r²SCAN run on Fe₂Al₅Ge₃ in P3m1 finished: crystallographic density D_x = 4.60 g/cm3, decomposition energy ΔE_d (compound minus competing phases) = 51 meV per atom, E_coh per atom = 4.01 eV atom⁻¹, density of states at the Fermi level = 0.21 per eV per atom
r2SCAN+rVV10 run on ZnCN₂ in I-4m2 finished: crystallographic density D_x = 3.42 g/cm3, E_coh per atom = 4.91 eV atom⁻¹
r2SCAN+rVV10 run on La₂MgPtSe₅ in Pmc2₁ finished: crystallographic density D_x = 6.57 g/cm3, decomposition energy ΔE_d (compound minus competing phases) = 110 meV per atom, E_coh per atom = 4.93 eV atom⁻¹
r2SCAN+rVV10 run on Ti₂O₃(SO₄) in Ibam finished: crystallographic density D_x = 3.38 g/cm3, decomposition energy ΔE_d (compound minus competing phases) = 88 meV per atom, E_coh per atom = 5.80 eV atom⁻¹
r2SCAN+U run on W₅O₁₂ in P2₁3 finished: crystallographic density D_x = 5.60 g/cm3
r²SCAN run on NdRu2O5 in Cmcm finished: crystallographic density D_x = 7.37 g/cm3, decomposition energy ΔE_d (compound minus competing phases) = 156 meV per atom, density of states at the Fermi level = 0.29 per eV per atom
r²SCAN run on ThMn₂GaSi in I4mm finished: crystallographic density D_x = 7.91 g/cm3, E_coh per atom = 4.51 eV atom⁻¹, density of states at the Fermi level = 0.511 per eV per atom
r²SCAN run on ScTi2Mn in P63/mmc finished: crystallographic density D_x = 4.39 g/cm3, decomposition energy ΔE_d (compound minus competing phases) = 201 meV per atom, E_coh per atom = 4.02 eV atom⁻¹, density of states at the Fermi level = 0.81 per eV per atom